CHGNet 0.3.0 (machine-learned potential) predicts that a (110)-oriented L10 FePd surface (3.8 Å film) has a surface energy of 1.0 J/m2.
MS2 gives the (001) surface of diamond-cubic Ge (Fd-3m) (8.5 Å film, hydrogen-capped) (remark: doubtful: it includes the strain energy of another functional's geometry) a surface energy relative to the bulk and H2 molecules of 0.578 J/m².